Computed values

Formula & Symmetry & System & Method & Result \\
\hline
rhombohedral Bi2Se3 & R-3m & interstitial C & r2SCAN+rVV10 & Bader charge of the C atom (defect charge +4) -0.60 e; Bader charge of the C atom (defect charge +3) -0.61 e; Bader charge of the C atom (defect charge +2) -0.88 e; Bader charge of the C atom (defect charge +1) -0.97 e; Bader charge of the C atom (defect charge 0) -1.04 e; Bader charge of the C atom (defect charge -2) -1.13 e \\
ordered Ga$_{0.5}$Al$_{0.5}$Sb & P$\bar{4}$m2 & interstitial carbon, chemically ordered alloy & r2SCAN+rVV10 & Bader charge of the C atom (defect charge +1) -1.89 e; Bader charge of the C atom (defect charge 0) -1.90 e; Bader charge of the C atom (defect charge -1) -2.11 e; Bader charge of the C atom (defect charge -2) -2.11 e \\